{"formula": "ordered SnS1.5Se0.5", "sg": "Cm, #8", "case": "2D sheet, 2L", "xc": "PBE+D3(BJ)", "remark": "doubtful", "electron affinity χ [eV]": 5.1}
{"formula": "Si5C", "sg": "Imm2", "case": "(100) surface, 3.5 Å film", "xc": "PBE", "electron affinity χ [eV]": 4.3}
{"formula": "ilmenite-type cadmium metastannate (11-20)", "case": "film 5.5 angstroms in thickness", "xc": "r2SCAN", "electron affinity χ [eV]": 5.1}
{"formula": "GeSi5", "sg": "P3m1", "case": "(11-20) surface, 5.9 Å film, hydrogen-capped", "xc": "PBE", "electron affinity χ [eV]": 3.3}
{"formula": "silicon nitride (Si3N4)", "case": "(0001)-oriented slab, about 7 Å thick, with phosphorus in place of the outermost nitrogen", "xc": "PBE+D3(BJ)", "electron affinity χ [eV]": 4.3}
{"formula": "tetradymite-type Sb2SeTe2", "sg": "R-3m", "case": "sheet, 1 layer", "xc": "PBEsol+D3", "electron affinity χ [eV]": 4.3}
{"formula": "yttrium niobate (YNbO4)", "sg": "P21, #4", "case": "(1 0 0)-oriented surface, film 10.2 angstroms in thickness", "xc": "PBEsol", "electron affinity χ [eV]": 4.0}
{"formula": "SiGeO4", "sg": "Cmmm", "case": "(100) surface, 12.3 Å film", "xc": "PBE", "electron affinity χ [eV]": 5.5}